DFT results

Q: What does r2SCAN give for TaNbO5 (space group No. 11)?
A: The theoretical lowest direct band-gap energy E_dir is 3.330 eV.

Q: What does M06-SX give for a S atom occupying an I lattice site in cesium magnesium triiodide (space group No. 194) (substituted fraction x = 1/18)?
A: The theoretical max. energy gap near E_F is 2.801 eV, the theoretical HOMO-LUMO gap is 1.637 eV, the total magnetic moment per cell is 1 μ_B and the max. atomic spin moment m_s is 0.497 μ_B.
In experiments on undoped CsMgI3 (CsNiCl3 type, P63/mmc), the band gap is 4.8 eV (approximate value).

Task: estimate the HSE06 result for Cl substituting for As in wurtzite GaAs (space group P63mc) (1 in 24) (remark: doubtful: it includes the strain energy of another functional's geometry).
Answer: energy of substitution 2.44 eV

Q: What does HSE06 give for the TaNbVW(110) surface (space group No. 216) (11.2 Å thick film) (remark: doubtful: it includes the strain energy of another functional's geometry)?
A: The surface energy per unit area is 2.76 J m-2.